compound, space group, theory, result
MgRh₂, "Cm, #8", r2SCAN, N_4d(EF) of Rh in states/(eV·Rh atom) 1.08
Y₆Ag₅Ga, "Cmmm, #65", r2SCAN, N_4d(EF) of Y in states/(eV·Y atom) 0.73; N_4d(EF) of Ag in states/(eV·Ag atom) 0.051; N_4s(EF) of Ga in states/(eV·Ga atom) 0.018; N_4p(EF) of Ga in states/(eV·Ga atom) 0.55
Ta3Mn8Zn, P3m1, r2SCAN, N_5d(EF) of Ta in states/(eV·Ta atom) 0.67; N_3d(EF) of Mn in states/(eV·Mn atom) 0.61; N_3d(EF) of Zn in states/(eV·Zn atom) 0.019
MnPd₇As₂Te₂, "I4/mmm, #139", r2SCAN, N_3d(EF) of Mn in states/(eV·Mn atom) 0.18; N_4d(EF) of Pd in states/(eV·Pd atom) 0.21; N_4s(EF) of As in states/(eV·As atom) 0.034; N_4p(EF) of As in states/(eV·As atom) 0.42; N_5s(EF) of Te in states/(eV·Te atom) 0.026; N_5p(EF) of Te in states/(eV·Te atom) 0.51
BaMgPd, "P4/nmm, #129", r2SCAN, N_5d(EF) of Ba in states/(eV·Ba atom) 0.40; N_4d(EF) of Pd in states/(eV·Pd atom) 0.067
Ca2Zn2Bi3, C2/m, r2SCAN+rVV10, N_3d(EF) of Ca in states/(eV·Ca atom) 0.008; N_3d(EF) of Zn in states/(eV·Zn atom) 0.001; N_6s(EF) of Bi in states/(eV·Bi atom) 0.001; N_6p(EF) of Bi in states/(eV·Bi atom) 0.031
Ta₂Ru₅B₂P, "P4/mbm, #127", r2SCAN, N_5d(EF) of Ta in states/(eV·Ta atom) 0.38; N_4d(EF) of Ru in states/(eV·Ru atom) 0.21; N_2p(EF) of B in states/(eV·B atom) 0.060; N_3p(EF) of P in states/(eV·P atom) 0.082
Cu₂Ag₃Zn₄, "C2/m, #12", r2SCAN, N_3d(EF) of Cu in states/(eV·Cu atom) 0.063; N_4d(EF) of Ag in states/(eV·Ag atom) 0.035; N_3d(EF) of Zn in states/(eV·Zn atom) 0.005